Formula & Symmetry & System & Theory & Result \\
\hline
tetragonal Pb$_{4}$SnSTe$_{4}$ & #139 & - & HSE06 & calculated lowest direct band-gap energy E$_{dir}$ 0.655 eV \\
vacancy-ordered double perovskite Rb2PtCl6 & Fm-3m & +1% biaxial strain in the (001) plane & GW (G₀W₀@HSE06) & calculated lowest direct band-gap energy E$_{dir}$ 4.819 eV \\
monoclinic Mg$_{6}$Cd$_{2}$Zn$_{4}$Te$_{3}$Se$_{9}$ & #6 & - & HSE06 & calculated lowest direct band-gap energy E$_{dir}$ 1.542 eV; median optical transition energy E$_{med}$ 6.248 eV \\
rhombohedral Cd$_{6}$PbS$_{3}$Te$_{4}$ & #160 & - & HSE06 & calculated lowest direct band-gap energy E$_{dir}$ 0.616 eV \\
orthorhombic Li$_{8}$ZrSnO$_{8}$ & #38 & - & GW (G₀W₀@r²SCAN) & calculated lowest direct band-gap energy E$_{dir}$ 5.877 eV \\
Sr3Zn3SeTeS4 & C2, monoclinic & - & GLLB-SC & calculated lowest direct band-gap energy E$_{dir}$ 2.236 eV \\
Hf2RuPdAs2 & I-42d & - & HSE06 & calculated lowest direct band-gap energy E$_{dir}$ 0.935 eV \\
orthorhombic InGa$_{5}$P$_{6}$ & #25 & - & HSE06@PBE & calculated lowest direct band-gap energy E$_{dir}$ 2.209 eV \\
In3Al2BP6 & P3m1 & at 4.5 GPa & r²SCAN0 & calculated lowest direct band-gap energy E$_{dir}$ 1.453 eV \\
orthorhombic ordered In$_{0.6}$Ga$_{0.4}$P$_{0.6}$Sb$_{0.4}$ & #44 & - & SCAN0 & calculated lowest direct band-gap energy E$_{dir}$ 1.172 eV \\
hexagonal YAgO$_{2}$ & #194 & - & PBE0 & calculated lowest direct band-gap energy E$_{dir}$ 5.126 eV \\
cubic Sr$_{6}$N$_{2}$BiP & #225 & - & HSE06 & calculated lowest direct band-gap energy E$_{dir}$ 1.139 eV \\